Simulation summary

According to PBE+D3(BJ), a vanadium-for-tantalum substitution in TaWS3Se [P3m1] (1 of 4 replaced) has a cell parameter a of 3.243 Å, a unit-cell edge length c of 12.13 Å, an average distance from the dopant site to its 6 nearest neighbors of 2.390 Å and a relative variation of the volume per atom of -1.332 %.